First-principles data

Compound; Symmetry; Case; Functional; Result
Ga2Ge2O7; C2/c; -; r²SCAN; "density 4.955 g cm⁻³; average nearest-neighbor distance 1.759 angstrom; cell length a 7.221 angstrom; b 8.015 angstrom; lattice parameter c 9.869 angstrom; lattice angle β of the conventional cell 111.4 °"
AgTlMnTe2 (silver thallium manganese telluride); F222; -; GAM; net magnetic moment μ 0.00 μ_B/atom
MoHf2Se3Te3; P3m1; -; rev-vdW-DF2; enthalpy of formation -0.82 eV/atom
indium(I) selenide; Fmm2; under 4.5 GPa; GGA-PBEsol; volume 22.7 Å³ per atom